Simulation summary

* tetragonal Ca5Pd4Ag(101) surface in P4/mmm, 6.9 Å thick: DFT (r2SCAN) work function 3.20 eV
* ReFeP in Pnma, (010) surface, 3.7 Å film: TM work function 3.90 eV
* Zr2N in I41/amd, (101) surface, 8.1 Å film: WC work function 3.03 eV
* D019 Co3Pt in P63/mmc, (0001) surface, 6.1 Å film: TASK work function 4.49 eV